1. Ca11(CN2)2N6 (space group P42/mnm, tetragonal): r2SCAN bulk modulus B0 76 GPa